1. monoclinic HfO2 [P21/c], C on O's site next to interstitial H, on the O site with 3 Hf neighbours at a mean 2.08 Å, net spin 0 μB at charge +3 and 1 μB at charge +2, in a metastable form at charge +3: DFT-r2SCAN (remark: it has rearranged away from the named sites; one charge is never the lowest (negative U)) configuration coordinate displacement ΔQ for the +3/+2 transition 5.63 amu^½ Å, largest atomic displacement between the +3 and +2 charge states 0.77 angstrom
2. alpha-quartz SiO2 [P3221], P on O's site, net spin 1 μB at charge +2 and 2 μB at charge +1, in a metastable form at charge +2: DD-r²SCAN (remark: it has rearranged away from the named sites; the spin is unsure) configuration coordinate displacement ΔQ for the +2/+1 transition 8.78 amu^½ Å, largest atomic displacement between the +2 and +1 charge states 0.66 angstrom
3. 4H-CSi, Ag incorporated on the Si sublattice ($\mathrm{Ag_{Si}}$), hexagonal Si site, spin moment 2 μB in charge state -1 and 1 μB in charge state -2: DFT-HSE06 (remark: the spin is unsure) configuration coordinate displacement ΔQ for the -1/-2 transition 0.75 amu^½ Å, largest atomic displacement between the -1 and -2 charge states 0.04 angstrom
4. β-N$_{4}$Si$_{3}$ [P6$_{3}$/m], vanadium incorporated on the Si sublattice, total magnetic moment 1 μB for q = 0 and 2 μB for q = -1: DFT-HSE06 configuration coordinate displacement ΔQ for the 0/-1 transition 1.05 amu^½ Å, largest atomic displacement between the 0 and -1 charge states 0.11 angstrom
5. diamond cubic Si [Fd-3m], Pt on Si's site next to interstitial H, net spin 0 μB at charge +1 and 1 μB at charge 0: HISS configuration coordinate displacement ΔQ for the +1/0 transition 3.70 amu^½ Å, largest atomic displacement between the +1 and 0 charge states 0.60 angstrom
6. GaInO$_{4}$Zn [P2/m], Hf–vacancy defect pair ($\mathrm{Hf_{In}}$–$\mathrm{v_{O}}$), In and O sites in an ordered cation arrangement, the In site with 6 O neighbours (mean distance 2.19 Å), the O site with 3 In + 1 Zn (mean distance 2.12 Å), net moment of 1 μB in charge state +2 and 0 μB in charge state +1, taking the metastable configuration of charge state +2: DD-r²SCAN (remark: one charge is never the lowest (negative U); the pair isn't bound at some charges) configuration coordinate displacement ΔQ for the +2/+1 transition 6.02 amu^½ Å, largest atomic displacement between the +2 and +1 charge states 0.62 angstrom